Formula	System	Theory	Remark	Barrier height ΔE‡ referenced to the adsorbed reactant state [eV]	ΔE‡ relative to separated reactants [eV]	ΔE‡_rev (adsorbed products → TS) [eV]
α-cristobalite SiO2(101) with a single-silanol surface concentration of 4.9 × 10¹⁴ cm⁻²	reaction Si-O-H* + LaCp3 → Si-O-La(C5H5)2* + CpH (next cycle's ligand exchange; following O-H* + SiCl4 → O-SiCl3* + HCl and then O-SiCl3* + H2O → O-SiCl2(OH)* + HCl and then O-SiCl2(OH)* + H2O → O-SiCl(OH)2* + HCl and then O-SiCl(OH)2* + H2O → O-Si(OH)3* + HCl; the grafted Si is bonded to one O of the surface), cell area 1.63 nm²	HSE06-D3(BJ)//r2SCAN+rVV10 with a ωB97M-V cluster correction	r2SCAN+rVV10 missed its lab check on barriers	0.87	-0.66	0.57